According to RPBE ΔSCF on r2SCAN+rVV10 geometries, a C atom (in C4H9S; bonded to 3 H and C) of reacted BuSH (split into C4H9S (on Mo) and H (on Mo)) on uncovered (110) face of molybdenum (coverage 0.89 per nm²) (remark: not checked against measurements; other products may be lower; the hole is probably overscreened in this small cell) has a core-level C 1s binding-energy shift (relative to C bonded to 3 H and C in gaseous BuSH, after adding the adsorbate-free surface's work function) of -1.33 eV.
According to r2SCAN ΔSCF on r2SCAN+rVV10 geometries, a C atom (bonded to 3 H and C; one of 4 alike) of intact adsorbed SiH2(NEt2)2 on clean α-Al2O3(0001) surface (coverage 0.73 per nm²) (remark: not checked against measurements; partly dissociated, with a bond stretched by over 18%) has a core-level C 1s binding-energy shift (relative to C bonded to 3 H and C in gaseous SiH2(NEt2)2) of -0.47 eV, an initial-state part of the C 1s shift (relative to C bonded to 3 H and C in gaseous SiH2(NEt2)2) of 0.30 eV and a final-state (screening) part of the C 1s shift (relative to C bonded to 3 H and C in gaseous SiH2(NEt2)2) of -0.77 eV.
According to PBEsol ΔSCF on r2SCAN+rVV10 geometries, a C atom (in C2H3O2; bonded to 3 H and C) of reacted acetic acid (split into C2H3O2 (on Mg) and H (on O)) on MgO(100) (clean surface) (coverage 0.71 per nm²) (remark: not checked against measurements; other products may be lower) has a ΔBE(C 1s) vs. C bonded to 3 H and C in AcOH(g) of -1.72 eV.
According to r2SCAN ΔSCF on r2SCAN+rVV10 geometries, a C atom (bonded to 3 F and C; one of 2 alike) of intact adsorbed hexafluoroacetylacetone (enol) on fluorinated (-111) face of monoclinic-phase HfO2 carrying 18.3 fluorine atoms per square nanometer (coverage 0.76 per nm²) (remark: not checked against measurements; the surface is metastable, as it has a lower form; a bond of the surface opens) has a C 1s CLS (reference: C in gas-phase Hhfac, bonded to 3 F and C, heavy-neighbour distances 1.32, 1.34, 1.35, 1.54 Å) of -0.08 eV, an initial-state part of the C 1s shift (relative to C bonded to 3 F and C in gaseous Hhfac, 1.32, 1.34, 1.35 and 1.54 Å from its heavy neighbours) of 0.90 eV and a final-state (screening) part of the C 1s shift (relative to C bonded to 3 F and C in gaseous Hhfac, 1.32, 1.34, 1.35 and 1.54 Å from its heavy neighbours) of -0.98 eV.
According to r2SCAN ΔSCF on r2SCAN+rVV10 geometries, a C atom (in a molecule with no bond to the surface; bonded to 3 H and C) of intact adsorbed BuPO3H2 on (101)-oriented α-cristobalite SiO2 with a single-silanol surface concentration of 4.9 × 10¹⁴ cm⁻² (coverage 0.61 per nm²) (remark: not checked against measurements) has a core-level C 1s binding-energy shift (relative to C bonded to 3 H and C in gaseous BuPO3H2) of -0.28 eV, an initial-state part of the C 1s shift (relative to C bonded to 3 H and C in gaseous BuPO3H2) of 0.17 eV and a final-state (screening) part of the C 1s shift (relative to C bonded to 3 H and C in gaseous BuPO3H2) of -0.45 eV.
According to PBEsol ΔSCF on r2SCAN+rVV10 geometries, a C atom (bonded to H, 2 C and Mo; one of 5 alike) of intact adsorbed Mo(C6H6)2 on bare Ru(0001) (coverage 0.99 per nm²) (remark: not checked against measurements; partly dissociated, with a bond stretched by over 18%; at best metastable, as a reacted form is lower) has a core-level C 1s binding-energy shift (relative to C bonded to H, 2 C and Mo in gaseous Mo(C6H6)2, after adding the adsorbate-free surface's work function) of -0.24 eV.
According to r2SCAN ΔSCF on r2SCAN+rVV10 geometries, a C atom (in CH4GaO; bonded to 3 H and Ga) of the adsorbed product of the step O-GaMe2* + H2O → O-GaMe(OH)* + CH4 (earlier: GaMe3 binds at O-H and loses Me as CH4) on amorphous InGaZnO4 with a surface OH density of 6.9 nm⁻² (coverage 0.86 per nm²) (remark: not checked against measurements; one small patch, and a learned potential made the glass; the surface is metastable, as it has a lower form; the product may have lower forms) has a C 1s core-electron binding energy shift (ΔCEBE) from C attached to 3 H and one Ga in gaseous Me3Ga of -0.12 eV, an initial-state part of the C 1s shift (relative to C bonded to 3 H and Ga in gaseous GaMe3) of 0.74 eV and a final-state (screening) part of the C 1s shift (relative to C bonded to 3 H and Ga in gaseous GaMe3) of -0.86 eV.
At the HSE06 ΔSCF level, a C atom (bonded to 1 C at 1.47 Å and 3 Si at 1.83 to 1.92 Å; bonded to the added C; 3.4 Å into the 4H-SiC from the interface at the C face (000-1) of 4H-SiC) at interstitial C (charge -1; spin moment 1 μB; 2.2 Å into the 4H-SiC from the interface at the C face (000-1) of 4H-SiC) in a stack of SiO2 on polar 4H-SiC surfaces (remark: atoms' shifts narrowly missed their lab check; one small model of the interface; the mean of any spin-split line) shows a C 1s BE shift (reference: mean peak position inside defect-free 4H-SiC) of -0.43 eV.
According to r2SCAN ΔSCF on r2SCAN+rVV10 geometries, a C atom (bonded to 2 H and 2 C) of intact adsorbed EtCOOH on uncovered (111) face of copper (coverage 1.14 per nm²) (remark: not checked against measurements; the hole is probably overscreened in this small cell; a charge-transfer final state, so the main line may lie higher) has a core-level C 1s binding-energy shift (relative to C bonded to 2 H and 2 C in gaseous EtCOOH, after adding the adsorbate-free surface's work function) of -0.34 eV and a final-state (screening) part of the C 1s shift (relative to C bonded to 2 H and 2 C in gaseous EtCOOH, after adding the adsorbate-free surface's work function) of -1.46 eV.
According to PBEsol ΔSCF on r2SCAN+rVV10 geometries, a C atom (bonded to 3 H and N; one of 2 alike) of intact adsorbed SiMe3(NMe2) on clean CoSi2(111) with the surface stacking sequence Si/Co/Si (coverage 0.91 per nm²) (remark: not checked against measurements) has a C 1s core-level shift vs. C bound to 3 H and N in gas-phase DMATMS after adding the work function of the adsorbate-free surface of -0.37 eV.
At the RPBE ΔSCF on r2SCAN+rVV10 geometries level, a C atom (bonded to 3 H and N; one of 8 alike) of intact adsorbed Hf(NMe2)4 on Ir(111) slab with a p(2×2) array of O adatoms in threefold fcc positions (¼ monolayer) (coverage 0.98 per nm²) (remark: not checked against measurements) shows a C 1s core-electron binding energy shift (ΔCEBE) from C attached to 3 H and one N in an isolated Hf(NMe2)4 molecule after adding the work function of the surface without adsorbate of -0.99 eV.
At the RPBE ΔSCF on r2SCAN+rVV10 geometries level, a C atom (bonded to 3 H and In; one of 3 alike) of intact adsorbed InMe3 on TiN(100) (clean surface) (coverage 0.86 per nm²) (remark: not checked against measurements; the hole is probably overscreened in this small cell) shows a C 1s core-level shift relative to C bonded to 3 H and In in gas-phase InMe3, with the work function of the adsorbate-free surface added of -2.21 eV.